DFT results

Cl|Si2Ge2|H at +1% strain with 12.5×10¹² holes per cm²
functional: VASP (PBE, rigid bands)
electric-field-induced change in Eg: -121 meV